ωB97M-V//ωB97X-D3(BJ) gives the gas-phase DEA channel IrCl₂(NH₂) + e⁻ → IrCl₂ + NH₂⁻ (remark: not checked against measurements) a minimum energy thermochemically required for the reaction at 0 K of 1.86 eV.
r2SCAN gives the Cr interstitial at an extrinsic (111) SF in Si [Fd-3m, no. 227] (charge state +1) (remark: not checked against measurements) a ΔE_seg (most stable site in or adjacent to the fault, < 0 if bound) of -0.011 eV.
PBEsol ΔSCF on r2SCAN+rVV10 geometries gives a C atom (bonded to O, and to N and Si of the surface) of intact adsorbed CO on bare β-Si3N4(0001) (coverage 0.67 per nm²) (remark: its lab check passed, but had no case like this; the surface is metastable, as it has a lower form; less sure, as electrons probably drifted into a level that the hole pulls down) a C 1s core ionization energy (relative to the vacuum level of the surface with no adsorbate, calibrated using one experimental peak) of 292.93 eV.
LDA gives a stack of 4 MoS₂ monolayers arranged as AbA CaC AcA CaC (stacking listed bottom to top, anions in uppercase) (remark: not checked against measurements) a theoretical band gap of 0.85 eV.
r2SCAN + SOC predicts that Lu₆Ni₂Ga [Immm, no. 71] (r²SCAN geometry, a < b < c setting) has an a-axis ρ₀λ figure of merit in the constant-mean-free-path approximation of 27.1 ×10⁻¹⁶ Ω m², a ρλ along the b axis at constant λ of 37.6 ×10⁻¹⁶ Ω m², a (ρ₀λ)_c, constant mean free path of 51.2 ×10⁻¹⁶ Ω m² and a ρλ product (constant mean free path, from the direction-averaged conductivity) of 36.2 ×10⁻¹⁶ Ω m².
harmonic transition-state theory on rev-vdW-DF2 predicts that the reaction MoH* + H* → Mo* + H2* on Si-terminated hexagonal MoSi2(10-11) (remark: this method missed its lab check on barriers; probably too high; only an estimate, as no saddle converged) has a log10(k_f/s⁻¹) at 200 °C, per site at unit coverages of 7.6, a log10(k_f/s⁻¹) at 300 °C, per site at unit coverages of 9.2, a log10(k_f/s⁻¹) at 400 °C, per site at unit coverages of 10.3 and a log10 of the reverse rate coefficient in s⁻¹ per surface site at 300 °C, for unit coverages of the reacting species of 10.9.
B2GP-PLYP-D3(BJ)//ωB97X-D3(BJ) predicts that the gas-phase dissociative ionization e⁻ + Al(OEt)3 → Al(OEt)2 + OEt⁺ (rearranged) + 2 e⁻ (remark: not checked against measurements) has a minimum energy thermochemically required for the reaction at 0 K of 11.20 eV.
HSE06 predicts that a Si vacancy with added 4 H near the interface of nitrided SiO2 on 4H-SiC(11-20) (2.2 Å from interface 1, 4H-SiC side) (remark: one site in one model; one charge is only metastable; this method missed its lab check) has a thermodynamic transition level ε(+2/+1) relative to the 4H-SiC valence band maximum of -0.05 eV, a thermodynamic transition level ε(+2/0) relative to the 4H-SiC valence band maximum of -0.28 eV and a thermodynamic transition level ε(+1/0) relative to the 4H-SiC valence band maximum of -0.51 eV.
r2SCAN predicts that an H atom (neighbours Zn at 1.67 Å (which has 4 O), Zn at 1.71 Å (4 O); nearest O at 2.46 and 2.60 Å) at interstitial H (charge -1; as H on metal; nearest metals Zn at 1.7 Å, Zn at 1.7 Å, Zn at 2.4 Å, Zn at 2.5 Å and Zn at 3.0 Å) in amorphous InGaZnO₄ quenched at 270 K/ps (remark: such values missed their lab check, which had only other elements; a learned potential made the glass; usually not the lowest form at this charge; the sign means little, as η is near 1) has a ²H NMR quadrupolar coupling parameter C_Q of -0.036 MHz and an asymmetry parameter η of the electric field gradient tensor of 0.92.
RPBE//rev-vdW-DF2 gives AlH(CH₃)₂Cl* → AlH(CH₃)₂* + Cl* on Al/Ni-terminated NiAl(110) (remark: this method puts whole depositions too far uphill) an energy of reaction with all species adsorbed separately of -0.13 eV.
a mean-field microkinetic model on optB88-vdW//rev-vdW-DF2 (worse than guessing on published processes) predicts that thermally activated atomic layer deposition of IrSi on the Si termination of IrSi(011) (unit cell with b < a < c) by alternating exposure to [Ir(Me-amd)(CO)₂] and then SiH₂Cl₂ (doses: 10 Pa for 2 s then 100 Pa for 10 s, with 5 s purges, Me-amd: N,N'-dimethylacetamidinate) (remark: this model missed its lab check; growth from the precursor alone may be false; the precursor already loosens a ligand as it lands; the model has no sink for the precursor's carbon, so any that stays limits growth; no growth of IrSi, with solid C favoured; that may be false, as this functional puts deposition too far uphill; not yet steady) has a net Ir loading per cycle at T = 100 °C of 0.015 atoms/nm² and a net Si loading per cycle at T = 100 °C of 0.00 atoms/nm².
r2SCAN+rVV10 predicts that the reaction Zr* + 4 F* + 2 Hacac(g) → ZrF2(acac)2(g) + 2 HF(g) at the added Zr atom (originally bonded to 6 F) on β-ZrF₄(100) with one added ZrF₄ unit (lateral cell area of 1.54 nm²) (remark: this method missed its lab check on which materials etch) has an overall reaction energy per removed atom of 1.60 eV.